Simulation summary

formula & space group & theory & result \\
\hline
monoclinic Te$_4$YZr & No. 10 & r²SCAN+rVV10 & average Bader charge of Y 1.78 e; average Bader charge of Zr 1.77 e; average Bader charge of Te -0.89 e \\
monoclinic Cu$_2$H$_3$KO$_{10}$S$_2$ & No. 12 & r²SCAN+U & average Bader charge of K 0.89 e; average Bader charge of Cu 1.33 e; average Bader charge of H 0.65 e; average Bader charge of S 4.08 e; average Bader charge of O -1.37 e \\
triclinic C$_9$H$_{15}$NO$_4$ & No. 2 & r²SCAN+rVV10 & average Bader charge of C 0.51 e; average Bader charge of H 0.09 e; average Bader charge of O -1.21 e; average Bader charge of N -1.07 e \\
orthorhombic AcGdO$_3$ & No. 62 & r2SCAN & average Bader charge of Gd 2.10 e; average Bader charge of Ac 2.23 e; average Bader charge of O -1.44 e \\
triclinic C$_7$H$_8$O$_2$S & No. 2 & r²SCAN+rVV10 & average Bader charge of C 0.22 e; average Bader charge of H 0.07 e; average Bader charge of O -1.19 e; average Bader charge of S 0.28 e \\
monoclinic Gd$_2$NaO$_6$Os & No. 14 & r2SCAN & average Bader charge of Na 0.86 e; average Bader charge of Gd 2.17 e; average Bader charge of Os 2.29 e; average Bader charge of O -1.25 e \\
K3Yb(SO4)3 & Cc & r2SCAN & average Bader charge of K 0.90 e; average Bader charge of Yb 2.28 e; average Bader charge of S 4.08 e; average Bader charge of O -1.44 e \\
AlCTi$_2$ MAX phase & No. 194 & r2SCAN & average Bader charge of Ti 1.45 e; average Bader charge of Al -0.83 e; average Bader charge of C -2.07 e \\
LuYV2O8 & I-4m2 & r2SCAN & average Bader charge of Lu 2.30 e; average Bader charge of Y 2.31 e; average Bader charge of V 2.27 e; average Bader charge of O -1.14 e \\
Sb2XeF14 & P-1 & r²SCAN+rVV10 & average Bader charge of Sb 3.40 e; average Bader charge of Xe 2.39 e; average Bader charge of F -0.66 e \\
cubic CaIrLaPd & No. 216 & r2SCAN & average Bader charge of Ca 1.32 e; average Bader charge of La 1.43 e; average Bader charge of Ir -1.71 e; average Bader charge of Pd -1.04 e \\
monoclinic CaHO$_{12}$P$_3$V$_2$ & No. 14 & r²SCAN+U & average Bader charge of Ca 1.68 e; average Bader charge of V 2.07 e; average Bader charge of H 0.66 e; average Bader charge of P 3.89 e; average Bader charge of O -1.51 e \\
tetragonal Ag$_2$LaSb$_4$Y & No. 99 & r²SCAN+rVV10 & average Bader charge of La 1.49 e; average Bader charge of Y 1.70 e; average Bader charge of Ag -0.16 e; average Bader charge of Sb -0.71 e \\
Ge3Se2S & C2/m & r2SCAN & average Bader charge of Ge 0.77 e; average Bader charge of Se -0.72 e; average Bader charge of S -0.88 e \\
Rb2NaNpCl6 & P21/c & r²SCAN+U & average Bader charge of Rb 0.88 e; average Bader charge of Na 0.89 e; average Bader charge of Np 2.10 e; average Bader charge of Cl -0.79 e \\
tetragonal GaHf$_2$Pt$_9$ & No. 123 & r2SCAN & average Bader charge of Hf 2.00 e; average Bader charge of Pt -0.55 e; average Bader charge of Ga 0.95 e \\
orthorhombic MgN$_4$ScZr$_2$ & No. 74 & r2SCAN & average Bader charge of Mg 1.72 e; average Bader charge of Sc 1.83 e; average Bader charge of Zr 2.18 e; average Bader charge of N -1.98 e \\
orthorhombic IrPdTi & No. 63 & r2SCAN & average Bader charge of Ti 1.57 e; average Bader charge of Ir -1.09 e; average Bader charge of Pd -0.48 e \\
orthorhombic La$_2$Ru$_3$Sn$_5$ & No. 72 & r2SCAN & average Bader charge of La 1.49 e; average Bader charge of Ru -0.88 e; average Bader charge of Sn -0.07 e \\
tetragonal CrMn$_2$Pt & No. 123 & r2SCAN & average Bader charge of Cr 0.59 e; average Bader charge of Mn 0.53 e; average Bader charge of Pt -1.64 e \\
monoclinic FeMo$_2$Ti$_8$ & No. 12 & r2SCAN & average Bader charge of Ti 0.82 e; average Bader charge of Mo -2.10 e; average Bader charge of Fe -2.36 e \\
cubic Cr$_4$InSe$_8$ & No. 216 & r2SCAN & average Bader charge of In 1.15 e; average Bader charge of Cr 1.25 e; average Bader charge of Se -0.77 e \\
CuSc6I10 & P-1 & r²SCAN+rVV10 & average Bader charge of Cu -2.54 e; average Bader charge of Sc 1.59 e; average Bader charge of I -0.70 e \\
triclinic C$_{12}$H$_{14}$ClN$_5$O$_4$ & No. 2 & r²SCAN+rVV10 & average Bader charge of C 0.79 e; average Bader charge of H 0.14 e; average Bader charge of O -1.19 e; average Bader charge of N -1.29 e; average Bader charge of Cl -0.22 e \\